crystal & case & functional & remark & result \\
\hline
amorphous SiO2 with 4.1 OH per nm² & reaction O-[C3H9Si]* + Ru(EtCp)2 → O-Ru(EtCp)* + [C3H9Si]EtCp (Ru(EtCp)2 = bis(ethylcyclopentadienyl)ruthenium) at a full inhibitor layer of (diethylamino)trimethylsilane (bound by SiMe3(NEt2) + H* → SiC3H9* + C4H11N; 2.8 per nm²), 1.45 nm² cell, gas at 10 Pa & transition-state theory on r²SCAN+rVV10 & not checked against measurements; a structure isn't fully relaxed; from a constrained structure, not a true saddle; one patch of a glass that a learned potential made; the slab has a lower form; with estimated vibrations & Arrhenius activation energy of the reaction from the adsorbed state (250 °C) 2.87 eV; log10 of the prefactor of the reaction from the adsorbed state in s⁻¹ (250 °C) 11.1; log10 of the rate constant of the reaction from the adsorbed state in s⁻¹ (250 °C) -16.6; log10 of the reaction probability per collision (250 °C) -30.0 \\
clean TiN(100) surface & reaction Mo(PhEt)2 → C16H19Mo* + H* (by C-H scission, on the surface's metal atoms; Mo(PhEt)2 = bis(ethylbenzene)molybdenum) at a full inhibitor layer of aniline (bound by aniline → C6H6N* + ½ H2; 4.5 per nm²), supercell area 1.78 nm², p$_{gas}$ = 10 Pa & transition-state theory on r²SCAN+rVV10 & not checked against measurements; a structure isn't fully relaxed; from a constrained structure, not a true saddle; with estimated vibrations & Arrhenius activation energy of the reaction from the adsorbed state (250 °C) 4.28 eV; log10 of the prefactor of the reaction from the adsorbed state in s⁻¹ (250 °C) 12.8; log10 of the rate constant of the reaction from the adsorbed state in s⁻¹ (250 °C) -28.4; log10 of the reaction probability per collision (250 °C) -41.3 \\
bare Mo(110) surface & reaction C6H5* + H2 → C6H6 + H* at a full inhibitor layer of benzenethiol (bound by PhSH → C6H5* + S* + ½ H2; 2.0 per nm²), supercell area 1.54 nm², p$_{gas}$ = 10 Pa & transition-state theory on rev-vdW-DF2//r²SCAN+rVV10 & r2SCAN+rVV10 missed its lab check on layers' densities and losses; a lower path may exist; the saddle may be that of another motion & Arrhenius activation energy of the reaction from the adsorbed state (250 °C) 0.28 eV; log10 of the rate constant of the reaction from the adsorbed state in s⁻¹ (250 °C) 8.4; log10 of the reverse rate constant in s⁻¹ (250 °C) -3.1; log10 of the reaction probability per collision (250 °C) -5.2 \\
amorphous Si$_{3}$N$_{4}$ surface with 4.3 NH$_{2}$ nm⁻² and 4.3 NH nm⁻² & reaction N-H* + MoCp2H2 → N-MoH2(C5H5)* + CpH (MoCp2H2 = bis(cyclopentadienyl)dihydridomolybdenum) at a full inhibitor layer of acetylacetone (enol) (bound by Hacac + NH2* → C5H7O2* + NH3; 3.4 per nm²), less one molecule per cell,, supercell area 1.16 nm², p$_{gas}$ = 10 Pa & transition-state theory on r²SCAN+rVV10 & not checked against measurements; a spectator ligand has slipped on or left its metal; its edge-sharing tetrahedra may be unusually reactive; one patch of a glass that a learned potential made; the slab has a lower form; with estimated vibrations & Arrhenius activation energy of the reaction from the adsorbed state (250 °C) 3.24 eV; log10 of the prefactor of the reaction from the adsorbed state in s⁻¹ (250 °C) 11.5; log10 of the rate constant of the reaction from the adsorbed state in s⁻¹ (250 °C) -19.7; log10 of the reverse rate constant in s⁻¹ (250 °C) 12.2; log10 of the reaction probability per collision (250 °C) -30.6 \\
a-Ta$_{2}$O$_{5}$ with an OH site density of 4.7 sites/nm² & reaction [C4H9O3P]H* + Ru(EtCp)2 → [C4H9O3P]Ru(EtCp)* + EtCpH (Ru(EtCp)2 = bis(ethylcyclopentadienyl)ruthenium) at a full inhibitor layer of butylphosphonic acid (bound by BuPO3H2 + OH* → PC4H10O3* + H2O; 4.7 per nm²), less one molecule per cell,, supercell area 1.27 nm², p$_{gas}$ = 10 Pa & transition-state theory on rev-vdW-DF2//r²SCAN+rVV10 & not checked against measurements; from a constrained structure, not a true saddle; one patch of a glass that a learned potential made; the reference layer relaxed to a lower form; the slab has a lower form; with estimated vibrations & Arrhenius activation energy of the reaction from the adsorbed state (250 °C) 0.99 eV; log10 of the rate constant of the reaction from the adsorbed state in s⁻¹ (250 °C) 2.5; log10 of the reaction probability per collision (250 °C) -17.6 \\
AlN(0001), with NH2 on three in four of the top Al atoms and NH3 on the rest & reaction Ru(C6H6)(chd) → Ru(C6H6)* + chd (Ru(C6H6)(chd) = (benzene)(1,3-cyclohexadiene)ruthenium), 1.00 nm² cell, gas at 10 Pa & transition-state theory on optB88-vdW//r²SCAN+rVV10 & r2SCAN+rVV10 missed its lab check on sticking probabilities; a lower path may exist; a spin crossing wasn't calculated; the path was followed in a higher electronic state; the polar slab has an unscreened field & Arrhenius activation energy of the reaction from the adsorbed state (250 °C) 2.59 eV; log10 of the rate constant of the reaction from the adsorbed state in s⁻¹ (250 °C) -10.4; log10 of the reverse rate constant in s⁻¹ (250 °C) 8.2; log10 of the reaction probability per collision (250 °C) -21.6 \\
amorphous Al2O3 with 7.2 OH per nm² & reaction O-H* + AlMe3 → O-AlMe2* + CH4 (AlMe3 = trimethylaluminium) at a full inhibitor layer of bis(dimethylamino)dimethylsilane (bound by SiMe2(NMe2)2 + H* → SiC4H12N* + C2H7N; 1.8 per nm²), less one molecule per cell,, 1.11 nm² cell, gas at 10 Pa & transition-state theory on r²SCAN+rVV10 & not checked against measurements; one patch of a glass that a learned potential made; the slab has a lower form; with estimated vibrations & Arrhenius activation energy of the reaction from the adsorbed state (250 °C) 0.75 eV; log10 of the prefactor of the reaction from the adsorbed state in s⁻¹ (250 °C) 13.1; log10 of the rate constant of the reaction from the adsorbed state in s⁻¹ (250 °C) 5.9; log10 of the reverse rate constant in s⁻¹ (250 °C) -7.3; Arrhenius activation energy of desorption of the gaseous product (250 °C) 0.15 eV; log10 of the prefactor of desorption of the gaseous product in s⁻¹ (250 °C) 13.1 \\
bare W(110) & reaction HfI4 → HfI3* + I* at a full inhibitor layer of acetylacetone (enol) (bound by Hacac → C5H7O2* + ½ H2; 2.7 per nm²), less one molecule per cell,, 1.48 nm² cell, gas at 10 Pa & transition-state theory on r²SCAN+rVV10 & not checked against measurements; with estimated vibrations & Arrhenius activation energy of the reaction from the adsorbed state (250 °C) 0.75 eV; log10 of the prefactor of the reaction from the adsorbed state in s⁻¹ (250 °C) 13.1; log10 of the rate constant of the reaction from the adsorbed state in s⁻¹ (250 °C) 5.9; log10 of the reverse rate constant in s⁻¹ (250 °C) 11.1; log10 of the forward rate per site in s⁻¹, ignoring the reverse reaction (250 °C) 3.9 \\
Cu$_{2}$O(100) model of the Cu native oxide, with 5.6 bridging OH sites per nm² & reaction O-H* + Hf(NMe2)4 → O-Hf(NMe2)3* + HNMe2 (Hf(NMe2)4 = tetrakis(dimethylamido)hafnium) at a full inhibitor layer of 3-hexyne (bound by hexyne + H* → C6H11*; 2.8 per nm²), supercell area 1.43 nm², p$_{gas}$ = 10 Pa & transition-state theory on HSE06-D3(BJ)//r²SCAN+rVV10 & not checked against measurements; with estimated vibrations & Arrhenius activation energy of the reaction from the adsorbed state (250 °C) 2.17 eV; log10 of the rate constant of the reaction from the adsorbed state in s⁻¹ (250 °C) -11.0; log10 of the reverse rate constant in s⁻¹ (250 °C) 11.7; log10 of the reaction probability per collision (250 °C) -25.4 \\
Si$_{0.5}$Ge$_{0.5}$(100)-p(2×2) (bare surface, buckled dimers) & reaction Ge2H6 → GeH2(GeH3)* + H*, supercell area 1.22 nm², p$_{gas}$ = 10 Pa & transition-state theory on HSE06-D3(BJ)//r²SCAN+rVV10 & r2SCAN+rVV10 missed its lab check on sticking probabilities; a lower path may exist; one random arrangement of the alloy & Arrhenius activation energy of the reaction from the adsorbed state (250 °C) 0.30 eV; log10 of the rate constant of the reaction from the adsorbed state in s⁻¹ (250 °C) 8.8; log10 of the reverse rate constant in s⁻¹ (250 °C) -3.6; log10 of the forward rate per site in s⁻¹, ignoring the reverse reaction (250 °C) 4.2 \\
w-CoO(0001) with a bridging OH density of 5.7 × 10¹⁴ cm⁻² (Co native oxide model) & reaction HfCl4 → HfCl3* + Cl*, supercell area 1.40 nm², p$_{gas}$ = 10 Pa & transition-state theory on optB88-vdW//r²SCAN+rVV10 & r2SCAN+rVV10 missed its lab check on sticking probabilities; includes a rearrangement of the surface; this method nearly closes the oxide's gap & Arrhenius activation energy of the reaction from the adsorbed state (250 °C) 0.32 eV; log10 of the rate constant of the reaction from the adsorbed state in s⁻¹ (250 °C) 9.2 \\
bare Ru(0001) surface & reaction Ta(NtBu)(NMe2)3 → C10H26N4Ta* + H* (by C-H scission; Ta(NtBu)(NMe2)3 = (tert-butylimido)tris(dimethylamido)tantalum) at a full inhibitor layer of (dimethylamino)trimethylsilane (bound by SiMe3(NMe2) → SiC5H14N* + ½ H2; 1.9 per nm²), supercell area 1.57 nm², p$_{gas}$ = 10 Pa & transition-state theory on rev-vdW-DF2//r²SCAN+rVV10 & not checked against measurements; an unconfirmed saddle; the inhibitors move aside, over an unknown barrier; with estimated vibrations & Arrhenius activation energy of the reaction from the adsorbed state (250 °C) 0.83 eV; log10 of the rate constant of the reaction from the adsorbed state in s⁻¹ (250 °C) 0.9; log10 of the reverse rate constant in s⁻¹ (250 °C) 7.4; log10 of the reaction probability per collision (250 °C) -18.4 \\